At the DFT (PBE) level, PdSn4 in Ccce (-0.75% biaxial strain in the (100) plane) shows a maximum first-shell bond length around palladium of 2.841 Å and a relative change in the (100) interplanar spacing of 0.596 %.
According to DFT (PBE), Pd2SiGe in P21 (-2% uniaxial strain along [010]) has a maximum first-shell bond length around palladium of 3.226 Å and a mean transverse strain ε_trans of 1.268 %.